DFT results

DFT-r2SCAN gives orthorhombic bismuth metasilicate (#36) a single-particle level of the hole polaron measured from the VBM of 1.16 eV and an EST (hole) of 0.321 eV.

r2SCAN+rVV10 predicts that alpha-sodium cobalt phosphate has a maximum local magnetic moment of 2.54 Bohr magnetons, a volume magnetization μ0M of 0.00 T and a ferromagnetic stabilization energy relative to the lowest competing magnetic order of -9 meV per magnetic atom.

G0W0@r2SCAN gives BiAl2Se4 (P4/nnc) (start: r²SCAN) a smallest direct quasiparticle gap from G0W0 on top of r2SCAN of 3.47 eV and an energy difference between the lowest direct and fundamental quasiparticle gaps (G₀W₀, r²SCAN starting point) of 0.05 eV.

DFT-r2SCAN predicts that the (110) surface of Be₃Ni (#139) has a r2SCAN molecular adsorption energy of H₂O of -0.74 eV.

DFT-r2SCAN gives Ga₇CuSi₈O₂₈ (#1) a total magnetic moment per atom of 0.00 μ_B/atom.

r2SCAN+rVV10 predicts that Pt₂Ba₃O₇ (#9) has a particle elongation (Gibbs–Wulff construction) of 1.24, a flatness of the minimum-surface-energy crystal shape of 1.175, a Wulff area fraction of the main facet family of 41 %, a Wulff-averaged surface energy of 0.94 J/m2, an energy of formation for a particle 5 nanometres in size of -1.780 eV/atom and a sphericity Ψ of the equilibrium particle shape of 0.92.

DFT-r2SCAN predicts that RhCrGe (#189) has a theoretical density of 8.49 g cm⁻³, an energy relative to competing phases of -10 meV atom⁻¹, a cohesive energy (E_coh) of 4.65 eV/atom and a N(EF) of 0.45 per eV per atom.

r2SCAN with spin-orbit coupling predicts that InZnAsTe (#160) has a linear-in-k spin-splitting parameter of the conduction band edge from r²SCAN of 0.47 eV Å, a Rashba-like share of the spin pattern at the bottom of the conduction band (r2SCAN meta-GGA) of 100 %, a single-axis share of the spin texture at the conduction band minimum in r²SCAN of 50 %, an overall single-axis fraction of the CBM spin texture (r2SCAN) of 50 % and a valley splitting Δv of the valence band edge at the r²SCAN level of 0.000 meV.

DFT-r2SCAN gives the (101̄0) surface of hexagonal perovskite MgBa₃Sb₂O₉ a surface energy σ of 1.06 J/m2.

DFT-r2SCAN gives the (110) surface of MgHo₂Ge₂ (#127) a surface energy σ of 1.45 J/m2.

RPBE gives the (101̄0) surface of Ru₁₉La₅As₁₂ (#189) an energy of hydrogen adsorption with the revised Perdew–Burke–Ernzerhof (RPBE) functional of -0.787 eV.

r2SCAN+rVV10 gives InZnGeAs₃ (#8) a mean atomic volume of 24.1 Å3/atom.